{"compound": "beta-Si3N4", "space_group": "P63/m", "system": "Al on Si's site next to Mg on Si's site, charge 0, spin 1/2, about C1 symmetry, nucleus: N with 3 Si at 1.72 to 1.74 Å, 2.75 Å from the atom with the most spin, mean of 2 alike", "method": "r²SCAN on HSE06 geometries", "¹⁴N nuclear quadrupole coupling constant [MHz]": -2.10, "local spin population from Voronoi analysis [electrons]": 0.027}